DFT results

## H_i near the SiO₂/4H-SiC interface on the polar c-plane faces, 4.1 Å into the amorphous SiO2 from interface 2, the C face, (000-1), of 4H-SiC against SiO2, bonded to 1 O at charge +1, bonded to 1 Si at charge -1
TASK results
remark: one site in one model; the same calculation in HSE06 missed its lab check
(+1/-1) charge transition level above the VBM of 4H-SiC: 2.55 eV